Calculated properties

an optimally tuned hybrid (PBE-based, with a spin-orbit correction) run on rutile HfO2 (space group P42/mnm) finished: calculated optimally tuned hybrid-functional separation between the lowest direct gap and the fundamental gap = 0.00 eV
an optimally tuned hybrid (PBE-based, with a spin-orbit correction) run on LiIn2GaAs2Se2 (space group P-4m2) finished: calculated optimally tuned hybrid-functional separation between the lowest direct gap and the fundamental gap = 0.00 eV
an optimally tuned hybrid (PBE-based) run on S2Si (space group No. 199) finished: calculated optimally tuned hybrid-functional separation between the lowest direct gap and the fundamental gap = 0.00 eV, tuned short-range Fock exchange fraction α = 33.6 %, position variance ⟨r²⟩ − ⟨r⟩² of the tuning Wannier function = 1.95 Å²
an optimally tuned hybrid (PBE-based, with a spin-orbit correction) run on ordered In0.5Al0.5F2 (space group No. 9) finished: calculated optimally tuned hybrid-functional separation between the lowest direct gap and the fundamental gap = 0.61 eV
an optimally tuned hybrid (PBE-based, with a spin-orbit correction) run on AlAs2GaGeSi (space group No. 156) finished: calculated optimally tuned hybrid-functional separation between the lowest direct gap and the fundamental gap = 0.02 eV
an optimally tuned hybrid (PBE-based, with a spin-orbit correction) run on Ag4MoO4 (space group No. 82) finished: calculated optimally tuned hybrid-functional separation between the lowest direct gap and the fundamental gap = 0.24 eV
an optimally tuned hybrid (PBE-based, with a spin-orbit correction) run on Ba2GeS10Sb4 (space group No. 135) finished: calculated optimally tuned hybrid-functional separation between the lowest direct gap and the fundamental gap = 0.00 eV
an optimally tuned hybrid (PBE-based, with a spin-orbit correction) run on ordered BeTe0.8S0.2 (space group No. 4) finished: calculated optimally tuned hybrid-functional separation between the lowest direct gap and the fundamental gap = 0.17 eV
an optimally tuned hybrid (PBE-based, with a spin-orbit correction) run on CsMgP7 (space group P212121) finished: calculated optimally tuned hybrid-functional separation between the lowest direct gap and the fundamental gap = 0.02 eV
an optimally tuned hybrid (PBE-based, with a spin-orbit correction) run on Cd3Cl8Li2 (space group No. 12) finished: calculated optimally tuned hybrid-functional separation between the lowest direct gap and the fundamental gap = 0.16 eV
an optimally tuned hybrid (PBE-based, with a spin-orbit correction) run on chalcopyrite As2MgSn finished: calculated optimally tuned hybrid-functional separation between the lowest direct gap and the fundamental gap = 0.00 eV
an optimally tuned hybrid (PBE-based, with a spin-orbit correction) run on HfO4Sn (space group No. 47) finished: calculated optimally tuned hybrid-functional separation between the lowest direct gap and the fundamental gap = 0.00 eV